{"formula": "In3AlGaP3As2", "sg": "Cm", "xc": "PBE+D3(BJ)", "remark": "doubtful: it includes the strain energy of another functional's geometry", "excess enthalpy over a mechanical mixture of Cm In₃Ga₂P₃As₂ and Cm In₃Al₂P₃As₂ [meV/atom]": -3.547}